Simulation summary

With r2SCAN meta-GGA, we obtain for TaPd3 (Pm-3m) (remark: the magnetic order is undecided) a maximum local magnetic moment of 0.49 Bohr magnetons, a μ_0M_s of 0.17 T, an absolute DOS spin polarization at EF of 71 % and an E(lowest non-FM order) − E(FM) of 5 meV per magnetic atom.
With r2SCAN meta-GGA, we obtain for Sc₄Zn (No. 12) a maximum local magnetic moment of 0.34 Bohr magnetons, a μ_0M_s of 0.00 T, an absolute DOS spin polarization at EF of 0.00 % and an E(lowest non-FM order) − E(FM) of -9 meV per magnetic atom.
Calculations on MnFe₆Ge (No. 65) with r2SCAN meta-GGA yield a maximum local magnetic moment of 3.80 Bohr magnetons, a μ_0M_s of 1.23 T, an absolute DOS spin polarization at EF of 31 % and an E(lowest non-FM order) − E(FM) of -13 meV per magnetic atom.
With DFT (PBEsol), we obtain for CeRu₂Si₂ (No. 139) (remark: the magnetic order is undecided) a maximum local magnetic moment of 0.26 Bohr magnetons, a μ_0M_s of 0.00 T, an absolute DOS spin polarization at EF of 0.00 % and an E(lowest non-FM order) − E(FM) of -2 meV per magnetic atom.
Calculations on Mn₂Co₃Al (No. 164) with r2SCAN meta-GGA (remark: the magnetic order is undecided) yield a maximum local magnetic moment of 2.91 Bohr magnetons, a μ_0M_s of 1.37 T, an absolute DOS spin polarization at EF of 86 % and an E(lowest non-FM order) − E(FM) of 1 meV per magnetic atom.
With r2SCAN meta-GGA, we obtain for Pt₂AlO₆ (No. 58) a maximum local magnetic moment of 0.14 Bohr magnetons, a μ_0M_s of 0.12 T and an absolute DOS spin polarization at EF of 98 %.
Calculations on Mn₄RhS₈ (No. 12) with r2SCAN meta-GGA yield a maximum local magnetic moment of 3.63 Bohr magnetons, a μ_0M_s of 0.00 T, an absolute DOS spin polarization at EF of 0.00 % and an E(lowest non-FM order) − E(FM) of -50 meV per magnetic atom.
With r2SCAN meta-GGA, we obtain for Fe₅Pt (No. 65) a maximum local magnetic moment of 2.98 Bohr magnetons, a μ_0M_s of 2.27 T, an absolute DOS spin polarization at EF of 31 % and an E(lowest non-FM order) − E(FM) of 191 meV per magnetic atom.
With r2SCAN meta-GGA, we obtain for Zn2CoTa2O8 (C2/c) (remark: the magnetic order is undecided) a maximum local magnetic moment of 2.57 Bohr magnetons, a μ_0M_s of 0.24 T and an E(lowest non-FM order) − E(FM) of 0.0 meV per magnetic atom.
With r2SCAN meta-GGA, we obtain for K₃EuV₂O₈ (No. 11) (remark: the magnetic order is undecided) a maximum local magnetic moment of 5.95 Bohr magnetons, a μ_0M_s of 0.32 T and an E(lowest non-FM order) − E(FM) of 0.0 meV per magnetic atom.
Calculations on PbCr4S8 (F-43m) with r2SCAN meta-GGA (remark: the magnetic order is undecided) yield a maximum local magnetic moment of 2.73 Bohr magnetons, a μ_0M_s of 0.51 T, an absolute DOS spin polarization at EF of 81 % and an E(lowest non-FM order) − E(FM) of 4 meV per magnetic atom.
Calculations on Ho6TaO12 (R-3) with r2SCAN meta-GGA (remark: 4f moments left out) yield a maximum local magnetic moment of 0.40 Bohr magnetons.